Simulation summary

We ran PBEsol in Quantum ESPRESSO on r2SCAN+rVV10 geometries on a short-circuited thin-film capacitor of (001)-oriented P4mm BaTiO3 contacted by the NiO2 planes of two LaNiO3(001) electrodes (17 cation-containing layers, BaO facing the electrodes, cubic LaNiO3 perovskite strained into registry with the film, atomically abrupt, monodomain) (remark: not checked against measurements; sensitive to spin; a band edge is near the Fermi level in r2SCAN+rVV10, so carriers may spill into the film) and found that its internal electric field along the film normal (positive along the polarization) is -1.6 MV/cm.
When the first intermediate of Si-Si bond rupture in the silicon model cluster Si(OH)3-SiF3 by OH⁻ in water (3 further explicit waters, etchant at 1 mol/L, associative path; at this point: adduct) is calculated with ωB97M-V/SMD//B3LYP-D4, the Wiberg bond index (WBI) for the Si-Si bond to the departing group is 0.69, the q_IAO(central Si) is 1.55 e and the charge of the departing Si atom in the intrinsic atomic orbital basis is 1.45 e.
We ran binary-encounter-Bethe (BEB) theory on Hartree-Fock orbitals with an ωB97M-V threshold on gaseous NI3 (name: nitrogen triiodide) (remark: this method missed its lab check) and found that its peak total electron-impact ionisation cross-section is 17.0 Å².
When a vacancy on the O sublattice next to W incorporated on the Hf sublattice in monoclinic hafnia (charge -1, spin 3/2, on the O site with 3 Hf at a mean 2.08 Å, about C1 symmetry, nucleus: O with 1 W at 2.02 Å and 2 Hf at 2.02 to 2.09 Å, 2.02 Å from the atom with the most spin) is calculated with HSE06 hybrid DFT, the principal component of A(¹⁷O) with the smallest absolute value is 0.75 MHz, the ¹⁷O HFC principal value A_ii (second largest in magnitude) is -1.81 MHz, the ¹⁷O principal hyperfine coupling constant (largest in magnitude) is 5.34 MHz and the A_iso^core(¹⁷O) is 1.71 MHz.
When randomly placed interstitial C atoms in Ni2Si (Pnma) (6.2 per 100 lattice sites) is calculated with DFT (PBEsol), the density of states at the Fermi level is 0.44 states/(eV atom).
When the homogeneous gas-phase silylation step BBr3 + SiHCl3 → BBr2SiCl3 + HBr is calculated with transition-state theory with Eckart tunneling on PW6B95-D3(BJ)//ωB97X-D3(BJ) (remark: not checked against measurements), the common logarithm of the high-pressure limiting rate coefficient in cm³ molecule⁻¹ s⁻¹ at 100 °C is -35.9, the common logarithm of the high-pressure limiting rate coefficient in cm³ molecule⁻¹ s⁻¹ at 200 °C is -31.5, the common logarithm of the high-pressure limiting rate coefficient in cm³ molecule⁻¹ s⁻¹ at 300 °C is -28.6 and the common logarithm of the high-pressure limiting rate coefficient in cm³ molecule⁻¹ s⁻¹ at 400 °C is -26.5.
When C at an interstitial site in HZO (HfZrO4) (No. 2) (ordered alloy, elemental reference states for all atomic chemical potentials) is calculated with HSE06 hybrid DFT (remark: a lower state may be missing; not checked against measurements), the defect formation energy at the valence band maximum (q = -2) is 13.10 eV.
We ran HSE06 hybrid DFT on V_O + 2 F near the a-HfO2/a-SiO2 interface (d_int = 2.7 Å (in a-HfO2, from interface #1)) (remark: one site in one model; includes a wider rearrangement of the stack; involves a charge at which the stack's own anions bond to each other; this method missed its lab check) and found that its (+2/0) charge transition level above the VBM of amorphous HfO2 is 1.12 eV.